Computed values

Q: What does r2SCAN ΔSCF on r2SCAN+rVV10 geometries give for a Cl atom (bonded to Al of the surface) of reacted SiMe2Cl2 (split into C2H6ClSi (on O) and Cl (on Al)) on bare (0001) surface of α-Al₂O₃ (coverage 0.73 × 10¹⁴ cm⁻²) (remark: its lab check passed, but had no case like this; other products may be lower)?
A: The Cl 2p3/2 core ionization energy (relative to the vacuum level of the surface with no adsorbate, calibrated using one experimental peak) is 203.04 eV.

Task: estimate the PBEsol ΔSCF on r2SCAN+rVV10 geometries result for a Cl atom (in BCl2; bonded to B, and to Zr of the surface; one of 2 alike) of the adsorbed product of the step O-H* + BCl3 → O-BCl2* + HCl on hydroxylated monoclinic ZrO₂(1̄11) surface (4.5 bridging OH/nm²) (coverage 0.75 × 10¹⁴ cm⁻²) (remark: its lab check passed, but had no case like this; the product may have lower forms).
Answer: Cl 2p3/2 core ionization energy (relative to the vacuum level of the surface with no adsorbate, calibrated using one experimental peak) 203.70 eV

Q: What does r2SCAN ΔSCF on r2SCAN+rVV10 geometries give for a Cl atom (in ClH2Si; bonded to Si; accepting 2 H bonds from O) of reacted SiH2Cl2 (split into ClH2Si (on O) and Cl (with no bond to the surface)) on AlN(0001) surface with 3/4 of the topmost Al atoms terminated by OH and the remaining 1/4 by H₂O (coverage 1.00 × 10¹⁴ cm⁻²) (remark: its lab check passed, but had no case like this; the slab has an unscreened polarization field; the surface is metastable, as it has a lower form; the slab's own field lowers the top's lines by roughly 0.55 eV against the substrate's; other products may be lower)?
A: The Cl 2p3/2 core ionization energy (relative to the vacuum level of the surface with no adsorbate, calibrated using one experimental peak) is 204.36 eV.

Task: estimate the HSE06 ΔSCF on r2SCAN+rVV10 geometries result for a Cl atom (bonded to B; accepting an H bond from O; one of 3 alike) of intact adsorbed BCl3 on α-quartz SiO₂(101̄0) with 7.6 vicinal OH/nm² (coverage 0.76 × 10¹⁴ cm⁻²) (remark: its lab check passed, but had no case like this).
Answer: Cl 2p3/2 core ionization energy (relative to the vacuum level of the surface with no adsorbate, calibrated using one experimental peak) 205.00 eV